Calculated properties

With PET-OMAD-S (machine-learned potential), we obtain for selenium on the phosphorus site (Se_{P}) (site 3 of 3) in a sheet of silicon monophosphide (1/18 substitution) a substitution energy E_sub of 0.3 eV.

Calculations on a neutral ruthenium-on-bismuth antisite (Ru_{Bi}) in rhombohedral RuBiO3 in No. 161 (relative to the pure elements, supercell of 30 atoms) with SevenNet-0 (machine-learned potential) (remark: doubtful: it relaxed to a cell whose proportions differ from the given one's by over 8%) yield a ΔEf of 1.4 eV.

With PBE, we obtain for cubic palladium monogermanide in No. 198 (remark: doubtful: the average over energy may be far from the value at the Fermi level itself, and can even change the other way) a D(E) averaged from about 0.4 eV below to about 0.4 eV above EF of 0.356 states/eV per atom.

With PBE, we obtain for PdZnAl6 in Pmmm a D(E) averaged from about 0.4 eV below to about 0.4 eV above EF of 0.347 states/eV per atom.